When H_i near the HfO₂/GaAs(001) interface with Ga termination (0.1 Å into the amorphous HfO2 from interface 2, the lower cation-terminated (001) face of GaAs against HfO2, bonded to 1 O at charge +1, bonded to 1 Ga + 1 Hf at charge -1) is calculated with HSE (remark: one site in one model; shallow levels aren't counted), the stable charge with the Fermi level at the VBM of GaAs is 1 e and the stable charge with the Fermi level at the CBM of GaAs is -1 e. When O_i near the Al₂O₃/GaAs(001) interface with Ga termination (2.4 Å into the GaAs from interface 2, the lower cation-terminated (001) face of GaAs against Al2O3, bonded to 1 As + 1 Ga at charge 0, bonded to 4 Ga at charge -2) is calculated with TASK (remark: one site in one model; shallow levels aren't counted; its depth differs with its charge), the stable charge with the Fermi level at the VBM of GaAs is 0.00 e and the stable charge with the Fermi level at the CBM of GaAs is -2 e.